DFT results

We ran HSE06 hybrid DFT on Ni$_6$PdPt$_5$ [Immm] and found that its calculated band gap E$_g$ is 0.00 eV.
We ran r2SCAN meta-GGA on MnAu$_2$ [I4/mmm] (remark: metallic, and in good metals electrons carry most of the heat) and found that its PBEsol Wiedemann-Franz electronic thermal conductivity κ$_{el}$ at 300 K is 190 W/mK, its B/G is 3.92, its speed of longitudinal sound waves is 3.43 km s⁻¹, its transverse speed of sound is 1.50 km s⁻¹, its mean sound speed is 1.69 km s⁻¹, its θ$_D$ is 197 K and its minimum lattice thermal conductivity κ$_{min}$ is 0.55 W/mK.
We ran r2SCAN meta-GGA on Sc5Mg2Ir2Pd [P4/mbm] and found that its mean atoms-in-molecules (AIM) basin volume for Sc is 13.1 Å³, its mean atoms-in-molecules (AIM) basin volume for Mg is 15.9 Å³, its mean atoms-in-molecules (AIM) basin volume for Ir is 38.4 Å³ and its mean atoms-in-molecules (AIM) basin volume for Pd is 32.8 Å³.
When ZnIn$_2$Po$_4$ [I$\bar{4}$] is calculated with r2SCAN+rVV10, the distance between the nearest zinc and polonium atoms is 2.74 Å and the distance between the nearest indium and polonium atoms is 2.90 Å.